Computed values

Calculations on FeSrO3 (C2/m) with r²SCAN+U yield a theoretical density of 5.25 g/cm^3 and a formation energy with respect to competing phases of 35 meV per atom. In experiments on FeSrO3 (perovskite, Pm-3m), the density is 5.488 g/cm³ (from unit-cell volume).

Calculations on Mn7BiO12 (Im-3) with r2SCAN yield a theoretical density of 6.33 g/cm^3, an E_coh of 4.91 eV/atom and a D(EF) of 0.16 per eV per atom.

With r2SCAN, we obtain for Cd2NiBa6 (I4/m) a theoretical density of 4.56 g/cm^3, an E_coh of 2.18 eV/atom and a D(EF) of 0.939 per eV per atom.

With r2SCAN, we obtain for NbCoTe2 (Pmna) a theoretical density of 7.10 g/cm^3, a formation energy with respect to competing phases of 89 meV per atom, an E_coh of 4.30 eV/atom and a D(EF) of 0.51 per eV per atom.

Calculations on AsClF4 (Cmcm) with r²SCAN+D4 yield a theoretical density of 2.96 g/cm^3 and a formation energy with respect to competing phases of 29 meV per atom.

With r2SCAN, we obtain for Ta4Co3 (P6/mmm) a theoretical density of 14.64 g/cm^3, an E_coh of 6.67 eV/atom and a D(EF) of 1.01 per eV per atom.

Calculations on TiSrF6 (P-31c) with r²SCAN+U yield a theoretical density of 3.17 g/cm^3 and a formation energy with respect to competing phases of 12 meV per atom.

Calculations on Au2LaSb (R-3m) (nonmagnetic calculation) with r2SCAN yield a theoretical density of 11.14 g/cm^3, an E_coh of 4.14 eV/atom and a D(EF) of 0.356 per eV per atom.

With r2SCAN, we obtain for RhLi7 (P6_3/mmc) a theoretical density of 1.98 g/cm^3, a formation energy with respect to competing phases of 44 meV per atom, an E_coh of 2.06 eV/atom and a D(EF) of 0.33 per eV per atom.

With r²SCAN+rVV10, we obtain for In2ZrCl6 (Fm-3m) a theoretical density of 3.63 g/cm^3, a formation energy with respect to competing phases of -43 meV per atom and an E_coh of 3.82 eV/atom.

Calculations on Cr2F5 (C2/m) with r²SCAN+U yield a theoretical density of 3.17 g/cm^3 and a formation energy with respect to competing phases of 53 meV per atom.

Calculations on CsSbCl6 (C2/c) (nonmagnetic calculation) with PBE yield a theoretical density of 2.81 g/cm^3 and an E_coh of 2.63 eV/atom.